| Compound | Symmetry | Case | Method | Result |
|---|---|---|---|---|
| RuBe2 | #194 | neutral Ru-on-Be antisite (site 1 of 2), 36-atom supercell, Be-rich conditions | r²SCAN | E_f 3.1 eV |
| Cr6Ta7 | #166 | (10-11) face, 8.4 Å slab | GGA-PBEsol | vacuum work function 4.2 eV |
| Cd6SSe4Te | Cm | neutral Cd vacancy (site 2 of 6), 36-atom cell, from the pure elements | r2SCAN+D3(BJ)-ATM | E_f 3.5 eV |
| Al5ZnSc6 | #65 | (010) face, 21.2 Å slab | r2SCAN+D3(BJ) | D(E) averaged from about 0.2 eV below to about 0.2 eV above E_F 0.451 states/eV per atom |